Q: What does HSE06 give for Zn at an interstitial site in argutite (germanium oxide) (at the lowest point of the migration energy curve) (remark: not checked against measurements)?
A: The lowest principal elastic dipole moment at charge +2 and EF = Ev (positive sign: defect expands the lattice) is 10.0 eV, the intermediate principal value of the elastic dipole tensor (positive = expansive) for charge state +2, Fermi level at the VBM is 25.2 eV and the maximum principal elastic dipole, charge +2, EF − E_VBM = 0 (positive for expansion) is 33.4 eV.

Q: What does HSE06 give for Al on C's site next to Sn on C's site in C [Fd-3m] (in its lowest form at each charge)?
A: The minimum principal component of the elastic dipole tensor for q = 0 (positive = expansive) is 54.3 eV, the middle principal value of the elastic dipole tensor Pij at q = 0 (positive = expands the crystal) is 76.0 eV and the largest principal value of the elastic dipole tensor in charge state 0 (positive for lattice expansion) is 78.4 eV.

Q: What does HSE06 give for interstitial vanadium (V, which isn't a vacancy) in diamond-cubic Ge [Fd-3m] (in its lowest form at each charge) (remark: a doubtful electronic state)?
A: The lowest principal elastic dipole moment at charge +1 and EF = Ev (positive sign: defect expands the lattice) is 4.6 eV, the intermediate principal value of the elastic dipole tensor (positive = expansive) for charge state +1, Fermi level at the VBM is 6.0 eV and the maximum principal elastic dipole, charge +1, EF − E_VBM = 0 (positive for expansion) is 6.0 eV.

Task: estimate the r2SCAN result for a defect pair of a substitutional S impurity at the O site and a substitutional Mg impurity at the Si site in alpha-quartz silicon dioxide [#154] (most favourable atomic arrangement for each defect charge) (remark: not checked against measurements).
Answer: lowest principal elastic dipole moment at charge -2 and EF = Ev (positive sign: defect expands the lattice) 3.8 eV, intermediate principal value of the elastic dipole tensor (positive = expansive) for charge state -2, Fermi level at the VBM 6.1 eV and maximum principal elastic dipole, charge -2, EF − E_VBM = 0 (positive for expansion) 15.2 eV

Q: What does DD-r2SCAN give for a defect pair of a vacant Si site and a substitutional S impurity at the C site in 4H-silicon carbide (most favourable atomic arrangement for each defect charge) (remark: the spin is unsure; not checked against measurements)?
A: The lowest principal elastic dipole moment at charge +1 and EF = Ev (positive sign: defect expands the lattice) is 8.3 eV, the intermediate principal value of the elastic dipole tensor (positive = expansive) for charge state +1, Fermi level at the VBM is 13.4 eV and the maximum principal elastic dipole, charge +1, EF − E_VBM = 0 (positive for expansion) is 14.9 eV.

Task: estimate the HSE06 result for a defect pair of a substitutional Ta impurity at the Hf site and a substitutional Al impurity at the Hf site in ordered Hf0.5Zr0.5O2 [#7] (alloy with ordered site occupancies, energetically preferred defect structure taken separately for each charge) (remark: not checked against measurements).
Answer: minimum principal component of the elastic dipole tensor for q = 0 (positive = expansive) -13.9 eV, middle principal value of the elastic dipole tensor Pij at q = 0 (positive = expands the crystal) -11.4 eV and largest principal value of the elastic dipole tensor in charge state 0 (positive for lattice expansion) -0.8 eV

Q: What does PBEsol give for a defect pair of a vacant Ta site and a substitutional Ni impurity at the Ta site in WC-type tantalum mononitride (at the lowest point of the migration energy curve) (remark: a rival form or path lies close; not checked against measurements)?
A: The lowest principal elastic dipole moment (positive sign: defect expands the lattice) is -17.6 eV, the median of the three elastic dipole tensor eigenvalues (positive when the crystal tends to expand) is -6.3 eV and the largest principal value of the elastic dipole tensor (positive for lattice expansion) is -6.3 eV.

Task: estimate the r2SCAN result for C on O's site next to Ga on Al's site in alpha-Al2O3 [R-3c] (in its lowest form at each charge) (remark: the supercell may bias an open shell's anisotropy; not checked against measurements).
Answer: lowest principal elastic dipole moment at charge -1 and EF = Ev (positive sign: defect expands the lattice) 7.1 eV, intermediate principal value of the elastic dipole tensor (positive = expansive) for charge state -1, Fermi level at the VBM 18.6 eV and maximum principal elastic dipole, charge -1, EF − E_VBM = 0 (positive for expansion) 20.7 eV

Task: estimate the r2SCAN result for a substitutional Re impurity at the Ga site in CuAu-I ordered In0.5Ga0.5As (alloy with ordered site occupancies, energetically preferred defect structure taken separately for each charge) (remark: not checked against measurements).
Answer: minimum principal component of the elastic dipole tensor for q = 0 (positive = expansive) -0.7 eV, middle principal value of the elastic dipole tensor Pij at q = 0 (positive = expands the crystal) -0.7 eV and largest principal value of the elastic dipole tensor in charge state 0 (positive for lattice expansion) -0.3 eV

Q: What does DD-r2SCAN give for a defect pair of a substitutional Li impurity at the Ga site and a substitutional Ca impurity at the Ga site in beta-gallia (most favourable atomic arrangement for each defect charge) (remark: the supercell may bias an open shell's anisotropy; not checked against measurements)?
A: The lowest principal elastic dipole moment at charge -2 and EF = Ev (positive sign: defect expands the lattice) is 10.0 eV, the intermediate principal value of the elastic dipole tensor (positive = expansive) for charge state -2, Fermi level at the VBM is 16.0 eV and the maximum principal elastic dipole, charge -2, EF − E_VBM = 0 (positive for expansion) is 20.6 eV.

Task: estimate the DD-r2SCAN result for a defect pair of a substitutional In impurity at the Hf site and a substitutional F impurity at the O site in monoclinic hafnium dioxide [#14] (most favourable atomic arrangement for each defect charge) (remark: not checked against measurements).
Answer: minimum principal component of the elastic dipole tensor for q = 0 (positive = expansive) 1.4 eV, middle principal value of the elastic dipole tensor Pij at q = 0 (positive = expands the crystal) 3.6 eV and largest principal value of the elastic dipole tensor in charge state 0 (positive for lattice expansion) 6.2 eV

Task: estimate the HSE06 result for a defect pair of a Ga-on-As antisite defect and a substitutional C impurity at the As site in zinc-blende gallium(III) arsenide (most favourable atomic arrangement for each defect charge) (remark: the spin is unsure).
Answer: lowest principal elastic dipole moment at charge -1 and EF = Ev (positive sign: defect expands the lattice) -14.2 eV, intermediate principal value of the elastic dipole tensor (positive = expansive) for charge state -1, Fermi level at the VBM -7.3 eV and maximum principal elastic dipole, charge -1, EF − E_VBM = 0 (positive for expansion) -4.1 eV

Task: estimate the r2SCAN result for Be on Zn's site next to a vacancy of Zn in wurtzite ZnO [P63mc] (in the lowest form on its migration path) (remark: a rival form or path lies close; not checked against measurements).
Answer: lowest principal elastic dipole moment at charge -2 and EF = Ev (positive sign: defect expands the lattice) -12.6 eV, intermediate principal value of the elastic dipole tensor (positive = expansive) for charge state -2, Fermi level at the VBM -12.3 eV and maximum principal elastic dipole, charge -2, EF − E_VBM = 0 (positive for expansion) -9.5 eV

Q: What does r2SCAN give for In at an interstitial site in boron nitride [#216] (at the lowest point of the migration energy curve) (remark: not checked against measurements)?
A: The lowest principal elastic dipole moment at charge +1 and EF = Ev (positive sign: defect expands the lattice) is 51.3 eV, the intermediate principal value of the elastic dipole tensor (positive = expansive) for charge state +1, Fermi level at the VBM is 57.7 eV and the maximum principal elastic dipole, charge +1, EF − E_VBM = 0 (positive for expansion) is 88.7 eV.

Q: What does DD-r2SCAN give for a defect pair of a vacant In site and a substitutional Mg impurity at the In site in bixbyite indium sesquioxide (most favourable atomic arrangement for each defect charge) (remark: the supercell may bias an open shell's anisotropy; not checked against measurements)?
A: The lowest principal elastic dipole moment at charge -1 and EF = Ev (positive sign: defect expands the lattice) is -8.5 eV, the intermediate principal value of the elastic dipole tensor (positive = expansive) for charge state -1, Fermi level at the VBM is 0.1 eV and the maximum principal elastic dipole, charge -1, EF − E_VBM = 0 (positive for expansion) is 2.1 eV.

Q: What does HSE06 give for a defect pair of interstitial N and a substitutional Zr impurity at the Al site in wurtzite aluminum nitride (most favourable atomic arrangement for each defect charge) (remark: not checked against measurements)?
A: The lowest principal elastic dipole moment at charge -2 and EF = Ev (positive sign: defect expands the lattice) is 4.1 eV, the intermediate principal value of the elastic dipole tensor (positive = expansive) for charge state -2, Fermi level at the VBM is 30.9 eV and the maximum principal elastic dipole, charge -2, EF − E_VBM = 0 (positive for expansion) is 39.0 eV.